Simulation summary

formula, symmetry, system, functional, remark, result
tetragonal VNi₂Si₃, P4̄m2, "neutral carbon in an interstitial position, 24-atom host supercell, chemical potentials taken from the elemental phases", PET-OMat-S (machine-learned potential), -, defect formation energy 1.79 eV
tetragonal La₂Ag₃CuAl₄, P4̄m2, -, PET-MAD-S 1.6 (machine-learned potential), -, energy of formation -0.39 eV/atom
cubic Pd₁₆TaIn₁₅, Fm3̄m, -, r2SCAN+SOC, -, density of states within about 0.4 eV of the Fermi level 0.404 states/eV per atom
orthorhombic CaAg₄P₂, Cmmm, -, r2SCAN+D3(BJ), -, density of states within about 0.4 eV of the Fermi level 0.239 states/eV per atom
Mg2NbIn, P4/mmm, "Cd substituting for In, 1 in 8", SevenNet-0 (machine-learned potential), -, substitution energy 0.44 eV
cubic Ti₄Co₇Si₆, Im3̄m, "neutral cobalt-on-titanium antisite defect, 34-atom simulation cell", r2SCAN, -, net spin moment of the cell 2.987 μB; largest spin moment on one atom 1.919 μB
trigonal Hf₂Zr₂S₅Se₃, P3m1, "neutral lithium in an interstitial position, 36-atom host supercell, chemical potentials taken from the elemental phases", SevenNet-l3i5+D3(BJ) (machine-learned potential), -, defect formation energy -2.05 eV
tetragonal RaHN, I4mm, -, r2SCAN, -, lattice constant a 4.193 Å; lattice constant c 6.557 Å
cubic Cu₃SbS₄, P4̄3m, "zinc-on-copper substitution, 1 in every 12 substituted", PBEsol, -, density of states within about 0.4 eV of the Fermi level 0.331 states/eV per atom
rhombohedral Sc₃HfAl₈, R3m, "magnesium-on-scandium substitution (next to 12 Al, 1 Hf and 3 Sc), 1 in every 12 substituted", r2SCAN, -, density of states within about 0.4 eV of the Fermi level 0.462 states/eV per atom
cubic MgSc₃S, Pm3̄m, "manganese-on-magnesium substitution, 1 in every 8 substituted", PBEsol+DMFT, -, largest lasting moment of a d shell in the paramagnet 3.913 μB; largest instantaneous moment of a d shell 4.005 μB
Sn6Si5C, Cm, -, PET-OMat-S (machine-learned potential), -, elastic Debye temperature 303.5 K
beta-nickel monoaluminide, -, "ruthenium-on-nickel substitution, 1 in every 16 substituted", r2SCAN, -, density of states within about 0.4 eV of the Fermi level 0.441 states/eV per atom
monoclinic Zr₂ScIr₆Co₃, C2/m, -, PBEsol, -, Poisson's ratio (Hill average) 0.286; longitudinal speed of sound in a polycrystal 5.286 km/s; transverse speed of sound in a polycrystal 2.894 km/s; elastic Debye temperature 396.5 K
Cu2CdGeS3Te, Cm, -, PET-OMAD-S+D3(BJ) (machine-learned potential), -, bulk modulus 74 GPa
tetragonal TiW₈ (110) surface, I4/mmm, 13.4-Å-thick slab, r2SCAN, -, mean distance to the nearest neighbour 2.703 Å; distance between the film's outermost nuclei 11.14 Å; shortest distance between two atoms 2.674 Å
rhombohedral Mg₃Rh₃Bi, R3̄m, -, OFR2, -, density of states within about 0.4 eV of the Fermi level 0.433 states/eV per atom
tetragonal Mo₂IrCo (110) surface, P4/mmm, 3.8-Å-thick slab, HISS, doubtful: it includes the strain energy of another functional's geometry, surface energy 3.29 J/m2
monoclinic In₂Te₅ (diindium pentatelluride), C2/m, -, r2SCAN+D3(BJ)-ATM, -, theoretical band gap 0.87 eV
monoclinic Ni₂Mn₃O₈, C2/m, "copper-on-nickel substitution, 1 in every 8 substituted", r2SCAN, -, net spin moment of the cell 21 μB; largest spin moment on one atom 2.609 μB
orthorhombic AgIn₅, Cmmm, -, PBEsol, -, volume 23.6 Å³/atom
Mg7In, C2/m, "neutral Mg vacancy (next to 2 In and 10 Mg), 32-atom cell", r2SCAN+SOC, -, density of states within about 0.4 eV of the Fermi level 0.389 states/eV per atom
Ga4SeS3, C2/m, -, HSE06+D3, -, lattice constant a 16.18 Å; lattice constant b 3.637 Å; lattice constant c 12.58 Å; density 4.106 g/cm³; mean distance to the nearest neighbour 2.345 Å; β of the conventional cell 97.48 °
CoNi2Cu2, P-3m1, "(10-10) surface, 8.6 Å film", r2SCAN, -, surface energy 2.29 J/m2